First-principles data

Compound, Symmetry, System, Functional, Remark, Result
SnGe2SiSe8, P-4, -, DFT (PBEsol), -, theoretical largest E_g near the Fermi energy 1.416 eV; theoretical energy gap between occupied and unoccupied states 1.416 eV
MnPdO₄, C2/m, "sheet, 2 layers", rVV10, not the ground state, electron effective mass 1.36 m0
Ca3LaAl8, R3m, "neutral Al vacancy (site 4 of 4), 48-atom cell", HSE06 hybrid DFT, -, N(E) within ~0.4 eV of E_F 0.425 states/eV per atom
Ta₈Ag, I4/mmm, -, DFT (PBEsol), -, N(E) within ~0.2 eV of E_F 0.880 states/eV per atom; shear modulus (VRH average) 64.84 GPa; E_Hill 175.7 GPa; elastic constant C11 253.7 GPa; elastic constant C12 187.3 GPa; elastic constant C13 164.4 GPa
ordered Sr₀.₅Ca₀.₅Si₂, P3̄m1, -, DFT (PBEsol), -, N(E) within ~0.2 eV of E_F 0.209 states/eV per atom
YZr₂N₃ (001), I4/mmm, 7.0 Å film, TM, -, theoretical band-gap energy 0.0 eV
Ca₃Y (100), P4/nmm, 9.4 Å film, HISS, -, theoretical band-gap energy 0.0 eV
AuSn5Sb4, I4/mmm, -, vdW-DF2, -, N(E) within ~0.4 eV of E_F 0.502 states/eV per atom
BaPd₂Al₅, Immm, -, MACE-MPA-0 (machine-learned potential), -, enthalpy of formation -0.6 eV/atom
La₈Ru₃Pt₂, P1̄, -, HISS, -, N(E) within ~0.4 eV of E_F 0.511 states/eV per atom
Rb2PdI6, I4/m, "neutral I vacancy (5-fold site), 36-atom cell", HSE03, -, net spin magnetization integrated over the cell 1 μB; largest single-site spin moment (m_max) 0.336 μB
Mg₄Ag₃Ga, P4/mmm, "Cd incorporated on the Ag sublattice (CdAg) (site 2 of 2), 1 in 12", DFT (PBEsol), -, substitution energy 0.3 eV
V₂Mo₁₃, P1̄, -, HSE06 hybrid DFT, -, theoretical band-gap energy 0.0 eV
Ag2GeS2Te, Imm2, "(010) surface, 5.9 Å film", vdW-DF2, -, conduction band minimum below the vacuum level 5.0 eV
Fe₃RuCo₂Ni₂, Fmm2, -, RPA@PBEsol, doubtful: it includes the strain energy of another functional's geometry, excess enthalpy over a mechanical mixture of Pmmm Ru₂CoNi and Pmmm Fe₂CoNi 30.74 meV/atom
YB₆, Pm3̄m, "Ba incorporated on the Y sublattice (BaY), 1 in 4", HSE06 hybrid DFT, -, N(E) within ~0.4 eV of E_F 0.102 states/eV per atom